First-principles data

According to GGA-PBEsol, niobium nitride (Fm-3m, No. 225) (in compression along [110], other stresses relaxed) (remark: in r2SCAN the structure is unstable, or nearly so, even before it's strained) has a true stress in compression at 0.8% strain of 1.97 GPa, a true stress in compression at 2% strain of 5.58 GPa, a true stress in compression at 4% strain of 12.2 GPa, a true stress in compression at 5% strain of 14.8 GPa, a true stress in compression at 6% strain of 16.9 GPa and a true stress in compression at 6.5% strain of 17.3 GPa.
At the RPBE level, SiC (F-43m) (in compression along [110], other stresses relaxed) shows a true stress in compression at 12% strain of 73.0 GPa.
According to RPBE, tungsten carbide (P-6m2, No. 187) (WC-type structure, in compression along [2-1-10], other stresses relaxed) (remark: the structure may change to another form before the highest stress; past the first instability in r2SCAN) has a true stress in compression at 30% strain of 311.8 GPa.